MgZnS2 [I41/amd], on the lattice of MgCdS2 | r2SCAN meta-GGA | mean distance between the zinc site and the 6 closest atoms: 2.650 Å
RbNaZnF$_6$ [P312, no. 149], on the lattice of RbNaHgF6 | r2SCAN meta-GGA (remark: doubtful: two programs disagree under PBEsol) | mean distance between the zinc site and the 6 closest atoms: 1.890 Å
K2ZnZrS4 [P2/m] | HSE06 hybrid DFT | mean distance between the zinc site and the 6 closest atoms: 2.625 Å
ZnPb$_2$I$_6$ [C2/m, no. 12] | r2SCAN+rVV10 | mean distance between the zinc site and the 6 closest atoms: 2.906 Å
Zn4SSe2Te [C2/m] | r2SCAN meta-GGA | mean distance between the zinc site and the 6 closest atoms: 2.704 Å
ZnThBr$_6$ [C2/m, no. 12] | r2SCAN+D3(BJ) | mean distance between the zinc site and the 6 closest atoms: 2.634 Å